Simulation summary

According to HSE12s, a neutral Co-on-N antisite in tetragonal Y2CoNiB2N2 [P-4m2] (32 atoms/cell) has a density of electronic states g(E) within roughly 0.4 eV on either side of the Fermi level of 0.264 states/eV per atom.
According to r2SCAN, a Hf-on-Cu substitution in orthorhombic SrCuO2 [Cmcm] (1 of 8 replaced) has a density of electronic states g(E) within roughly 0.4 eV on either side of the Fermi level of 0.288 states/eV per atom.
At the PBEsol level, rhombohedral ordered Ba3.5Sr0.5IrS6 [R32] (remark: doubtful: the average over energy may be far from the value at the Fermi level itself, and can even change the other way) shows a density of electronic states g(E) within roughly 0.4 eV on either side of the Fermi level of 0.559 states/eV per atom.
According to PBEsol, a neutral Rh-on-Sn antisite in Rh2PtSn [P4/mmm] (32-atom cell) has a density of electronic states g(E) within roughly 0.4 eV on either side of the Fermi level of 0.952 states/eV per atom.
At the r2SCAN level, a Hf-on-Y substitution in tetragonal SrY2Sn9 [P4/mmm] (1 of 4 replaced) shows a density of electronic states g(E) within roughly 0.4 eV on either side of the Fermi level of 0.472 states/eV per atom.
According to LDA, tetragonal La8RhGe5 [I-4] has a density of electronic states g(E) within roughly 0.4 eV on either side of the Fermi level of 0.687 states/eV per atom.
According to HSE06, tetragonal Co4IrPtPd2Si4 [I-42m] has a density of electronic states g(E) within roughly 0.4 eV on either side of the Fermi level of 0.352 states/eV per atom.
According to PBEsol, Mo has a density of electronic states g(E) within roughly 0.4 eV on either side of the Fermi level of 0.679 states/eV per atom.
According to r2SCAN, monoclinic Zr2Pt4S6AsSe5 [Cm] (well-separated dopants) has a density of electronic states g(E) within roughly 0.4 eV on either side of the Fermi level of 0.196 states/eV per atom.
At the OFR2 level, Si substituting for Al in Ti2AlN [P63/mmc] (25% Si) shows a density of electronic states g(E) within roughly 0.4 eV on either side of the Fermi level of 0.441 states/eV per atom.
According to HSE06, tetragonal Ca2ScRh7P3 [I-4m2] has a density of electronic states g(E) within roughly 0.4 eV on either side of the Fermi level of 0.430 states/eV per atom.
According to HSE06, a neutral Ga vacancy (next to 3 Al and 9 Ga) in AgGa3Al [P63mc] (40-atom cell) has a density of electronic states g(E) within roughly 0.4 eV on either side of the Fermi level of 0.301 states/eV per atom.
At the PBEsol level, rhombohedral Ti2Nb2C3N [R-3m] shows a density of electronic states g(E) within roughly 0.4 eV on either side of the Fermi level of 0.342 states/eV per atom.
According to HSE06, a neutral Ru vacancy in K2NbRuO6 [Fm-3m] (40-atom cell) (remark: doubtful: the cells may be in different spin or electronic states, so their differences needn't come from the stated change) has a density of electronic states g(E) within roughly 0.4 eV on either side of the Fermi level of 0.358 states/eV per atom.
According to PBEsol, a neutral Cu vacancy in MnPdCu4 [F-43m] (24-atom cell) has a density of electronic states g(E) within roughly 0.4 eV on either side of the Fermi level of 0.473 states/eV per atom, a spin polarization near EF of -21.64 %, a total spin magnetic moment of the cell of 16.6 Bohr magnetons and a maximum atom-resolved spin moment of 3.955 Bohr magnetons.
At the r2SCAN level, a Li-on-Cu substitution in orthorhombic Pt2CuAl [Pmmm] (1 of 8 replaced) shows a density of electronic states g(E) within roughly 0.4 eV on either side of the Fermi level of 0.236 states/eV per atom.